Calculated properties

We ran DFT-r2SCAN on ScAlSi (space group P4/nmm) and found that its volume is 17 Å³ per atom.
We ran DFT-r2SCAN on WTa5C4 (space group P6_3/mmc) and found that its net moment is 0.0 μB per atom.
We ran r²SCAN+U+rVV10 on V4O3F2 (space group P-3m1) and found that its computed band gap is 2.7 eV.
We ran HSE06, on the structure from r²SCAN on Ca2PN3 (space group Cmce) and found that its electronic permittivity in HSE06 is 4.51.
We ran r²SCAN+rVV10 on NiMnP (space group Pnma) and found that its largest atomic moment is 3.39 μB, its magnetisation is 0.00 T, its size of the spin polarisation at Fermi level is 0.0 % and its lead of parallel spins over the best other order is -72 meV per magnetic atom.
We ran DFT-HSE06 on HSi2O3F (space group C2) and found that its computed band gap is 8.2 eV.
Measurements on Ca2Sn (Pnma) find a band gap of 0.9 eV (298 K). When cubic Ca2Sn (space group Fm-3m) (start: HSE06) is calculated with GW (G0W0@HSE06), the computed band gap is 1.4 eV.
We ran DFT-r2SCAN on AlCuNi6 (space group P4/mmm) and found that its volume is 11 Å³ per atom.